First-principles data

CsKLi2ZrS4 (P2, #3)
functional: WC
calculated band gap: 2.96 eV

KHF (C2/m)
functional: DFT-HSE06
calculated band gap: 8.13 eV

CaZn2In (P4/mmm)
functional: DFT (LDA)
calculated band gap: 0.00 eV

Hg4RhNi (I4/mmm)
functional: DFT-r2SCAN
calculated band gap: 0.00 eV

Nb5Pd (Cmmm, #65), +2% biaxial strain in the (010) plane
functional: DFT (LDA)
calculated band gap: 0.00 eV

Na7NbO6 (R3, #146)
functional: TASK
calculated band gap: 4.69 eV

pyrite-type SiN2
functional: M05
calculated band gap: 7.28 eV

ordered Cd0.4Zn0.6Te (I-4m2, #119), on the lattice of Mg2Zn3Te5
functional: BLYP
calculated band gap: 0.90 eV
measured: Cd0.4Zn0.6Te (alloy, zincblende, F-43m): optical gap = 1.7 eV (film, direct, thermally evaporated, annealed at 400 C in Ar, UV-VIS-NIR spectroscopy)

Ag3Au5 (Amm2)
functional: r2SCAN+rVV10+SOC
calculated band gap: 0.00 eV

Y4MoAl3 (I4/mmm, #139), on the lattice of Sc4MoAl3
functional: SCAN
calculated band gap: 0.00 eV

Lu2CCl2 (R-3m)
functional: r2SCAN+rVV10
calculated band gap: 1.18 eV

Ba4BiTaO8 (Cmmm, #65)
functional: DFT-HSE06
calculated band gap: 3.22 eV

La2AgAu (R-3m, #166)
functional: DFT-HSE06
calculated band gap: 0.00 eV

H2SO4 (C2/c, #15), at 1.5 GPa
functional: HSE06+D3(BJ)
calculated band gap: 8.60 eV

Y2PdCd (P4/mmm, #123)
functional: BEEF-vdW
calculated band gap: 0.00 eV

CsRbMgCdP2 (Pmm2, #25)
functional: DFT-r2SCAN
calculated band gap: 1.25 eV

Ge2MnTe4 (C2/m, #12)
functional: r2SCAN+rVV10
calculated band gap: 0.00 eV

Ga6P3Sb2As (Cm, #8)
functional: DFT-r2SCAN
calculated band gap: 0.67 eV

AuCd-type MoPt
functional: r2SCAN+rVV10
calculated band gap: 0.00 eV

Mn2CuGe (P4/mmm, #123)
functional: r2SCAN+SOC
calculated band gap: 0.00 eV

RbAu3S2 (P-3m1, #164)
functional: DFT-HSE06
calculated band gap: 2.90 eV

NaMg3ZnPAs2 (Pmm2)
functional: SCAN0
calculated band gap: 2.18 eV

Mg2GeO4 (Fd-3m, #227), at 9 GPa
functional: DFT-PBEsol
calculated band gap: 3.59 eV
measured: Mg2GeO4 (spinel, Fd-3m): optical gap = 5.1 eV (film, spectroscopic ellipsometry)

MgGeO2 (P63mc, #186)
functional: rVV10
calculated band gap: 1.49 eV